Calculated properties

Q: What does HSEsol give for Te substituting for Se (site 1 of 2) in a sheet of ZrSe2I2 (1 in 12) (remark: doubtful)?
A: The electron affinity is 4.29 eV.

Task: estimate the PBEsol+DMFT result for a Ru-on-Ge substitution (Ru_Ge) in alpha-GeTe (1 in 16).
Answer: largest lasting moment of a d shell in the paramagnet 0.000 μB and largest instantaneous moment of a d shell 1.256 μB

Q: What does CAM-B3LYP give for Cu2TlInTe4 [C2] (remark: doubtful: it includes the strain energy of another functional's geometry)?
A: The energy of mixing from CuInTe2 and CuTlTe2 in the I-42d structure is -5.468 meV/atom.

Q: What does r2SCAN give for KMo3Te3 [P6_3/m] (remark: doubtful: two programs disagree under PBEsol)?
A: The lattice constant a is 9.808 Å.
Experimentally, it has a = 9.597 Å.

Q: What does optB88-vdW give for RbTlIn2Cl4 [P2/m]?
A: The formation energy is -1.40 eV per atom.

Task: estimate the HSE06 result for MgAl4O7 [C2/c].
Answer: lattice constant a 12.35 Å, lattice constant b 8.658 Å and lattice constant c 5.265 Å

Q: What does PBEsol give for a neutral Au self-interstitial (Au_i) in AuInBi [P3m1] (36-atom cell)?
A: The density of states within about 0.4 eV of the Fermi level is 0.383 states/eV per atom.

Q: What does r2SCAN give for a (110)-oriented AgCu3 surface [P4/mmm] (9.5 Å film)?
A: The density of states within about 0.2 eV of the Fermi level is 0.294 states/eV per atom.